Calculated properties

F/a-HfO<sub>2</sub> at 6.7 F atoms nm⁻², surface Hf atom (bonded to 3 O and 3 F, and to S of the adsorbate; 2.7 Å below the adsorbate-free surface's top heavy atom) beside intact adsorbed H2S, surface coverage 0.84 nm⁻² by PBEsol ΔSCF on r2SCAN+rVV10 geometries (remark: its lab check passed, but had no case like this; one small patch, and a learned potential made the glass; the surface is metastable, as it has a lower form; less sure for a transition metal in a compound) → Hf 4f7/2 relative binding energy (substrate line set to zero) 0.64 eV